DFT results

- TeClF5 (P-1, triclinic): r2SCAN+rVV10 heat of formation -1.95 eV atom⁻¹
- InCr2VS6 (R-3): r2SCAN+rVV10 heat of formation -1.01 eV atom⁻¹
- Na2AlBO4 (I-4, tetragonal): hybrid DFT (HSE06) computed Eg (direct) 6.69 eV
- CrSiP2N6 (C2/c, monoclinic): DFT (r2SCAN) volume per atom 8.9 Å³ per atom